Within DFT (r2SCAN), Co solute atom at the [001] symmetric tilt Σ5 (310) grain boundary in face-centred cubic Rh (on a Rh site at a distance of 2.9 Å from the grain boundary plane, 1 solute atom per 0.91 nm² of boundary) (remark: this method missed its lab check) is found to have a segregation energy from a substitutional site in bulk Rh (negative if bound) of -0.04 eV.